Computed values

## otherwise clean (001) surface of GaAs in the β2(2×4) structure, reaction C2H5* → H* + C2H4(g) (β-hydride elimination; the group's β H atom goes to a surface As atom that is bonded to its site) at a threefold atom at the trench's edge and the dimer atom that it bears (Ga-C2H5 and bare As), surface supercell of 2.55 nm²
transition-state theory on HSE06-D3(BJ)//r²SCAN+rVV10 results
remark: not checked against measurements; the products lie above the transition state
log10(k/s⁻¹) at 400 °C: 2.6
log10(k/s⁻¹) at 550 °C: 4.5
log10(k/s⁻¹) at 700 °C: 5.8

## electron-impact dissociative attachment of CH2ClBr gas forming CH2Cl and Br⁻
PBE0-D3(BJ)//ωB97X-D3(BJ) results
remark: not checked against measurements
minimum energy thermochemically required for the reaction at 0 K: -0.59 eV

## NaHg2 (No. 191)
r²SCAN results
remark: the lattice has imaginary phonons at 295 K in one or more functionals
a-axis lattice constant: 5.086 Å
c: 3.249 Å
experimental value: a = 5.029, c = 3.23 Å (modified AlB2 type)

## F-covered RuAl(110) at a coverage of 12.0 F atoms/nm², starting from the clean surface, removal of one surface atom as RuF5(g), cell area 1.00 nm²
r²SCAN+rVV10 results
remark: not checked against measurements; a rebuilt layer, which a real surface needn't reach; an upper bound; r2SCAN+rVV10's magnetism here may be an artefact
E_removal (easiest site found, any ligands from the surface): 14.28 eV